{"compound": "SrCaIr₃O₈ (strontium calcium iridium oxide)", "space_group": "R3m", "method": "PBEsol", "lattice parameter a [angstrom]": 6.300, "c [angstrom]": 15.15, "crystal density [g cm⁻³]": 7.960, "mean nearest-neighbor separation [angstrom]": 2.057}
{"compound": "Mo₂SeTe₃", "space_group": "P3m1", "system": "+1% uniaxial strain along [11-20]", "method": "PBE+D3(BJ)", "lattice parameter a [angstrom]": 3.444, "c [angstrom]": 13.43, "crystal density [g cm⁻³]": 7.823, "mean nearest-neighbor separation [angstrom]": 2.654, "shortest Te–neighbor distance in the first coordination shell [angstrom]": 2.703, "maximum distance from Te to its first-shell neighbors [angstrom]": 2.722}
{"compound": "intermetallic CoPt₃Al₆", "space_group": "P3m1", "method": "PBEsol", "lattice parameter a [angstrom]": 4.139, "c [angstrom]": 10.27, "crystal density [g cm⁻³]": 8.785, "mean nearest-neighbor separation [angstrom]": 2.483, "shortest Co–neighbor distance in the first coordination shell [angstrom]": 2.393, "maximum distance from Co to its first-shell neighbors [angstrom]": 2.852}
{"compound": "ScGaAl₂N₄ (scandium gallium aluminum nitride)", "space_group": "Cm", "system": "-1.5% uniaxial strain along [010]", "method": "PBEsol", "lattice parameter a [angstrom]": 11.78, "b-axis length [angstrom]": 3.172, "c [angstrom]": 5.607, "crystal density [g cm⁻³]": 4.046, "mean nearest-neighbor separation [angstrom]": 1.918, "shortest Sc–neighbor distance in the first coordination shell [angstrom]": 2.010}